Within r2SCAN and PBEsol+U, VP₄ (C2/c) is found to have a static relative permittivity of 20.

Within HSE06 + SOC, electron transport in scheelite-type TcNaO₄ is found to have a Seebeck coefficient at 600 K and a carrier concentration of 1e+18 cm⁻³ of -707 μV/K, a Seebeck coefficient at 600 K and a carrier concentration of 1e+19 cm⁻³ of -509 μV/K, a Seebeck coefficient at 600 K and a carrier concentration of 1e+20 cm⁻³ of -313 μV/K and a Seebeck coefficient at 600 K and a carrier concentration of 1e+21 cm⁻³ of -131 μV/K.